Simulation summary

Crystal, Symmetry, System, Method, Remark, Electron affinity χ [eV]
Si(001) surface, C2/m, "12.5 Å film, hydrogen-capped", r2SCAN, -, 3.7
K2Ag2GeS4, Fddd, "(001) surface, 20.7 Å film", LDA, -, 3.4
Sn2Pb3S3Se2(110) surface, I4mm, 11.8 Å film, r2SCAN, -, 3.1
SrInAlTe4, -, "(100) film, about 12 Å thick (on the ordered crystal's own axes), with S for the outermost Te", HSE06, -, 3.9
W2S3Te, -, "Bi substituting for W (next to 5 S and 1 Te) in a sheet, 1 in 12", HSE06, doubtful, 5.2
CrPO5, P4/n, "two-dimensional (2D) nanosheet, 2 layers", r2SCAN, -, 6.1
melilite-type CuBa2Ge2O7(100) surface, -, 4.2 Å film, SOGGA, -, 3.7
LaAcS4, -, "(010)-oriented film, about 8 Å thick (on the ordered crystal's own axes), with Sc for the outermost Ac", HSE06, -, 3.3
TlSe-type TlInTe2, I4/mcm, "(101) surface, 5.4 Å film", HSE06, -, 3.8
Ga2SiSe(110) surface, I-42d, 10.0 Å film, HISS, -, 4.1
SrZrPI, R3m, "(11-20) surface, 8.1 Å film", PBEsol, -, 2.3
Al2BAs3(100) surface, I-4m2, 7.5 Å film, SCAN+rVV10, -, 4.7
ZnCd2MgO4(010) surface, C2/m, 7.9 Å film, HSE06, -, 4.2
CaOBr, C2/m, "sheet, 1 layer", HSE06+D3, -, 3.5
ordered LaP0.2As0.8(010) surface, Immm, 12.2 Å film, r2SCAN, -, 3.7
Ga4AlAs3Sb2, R3m, "(11-20) surface, 8.3 Å film", PBEsol, -, 4.1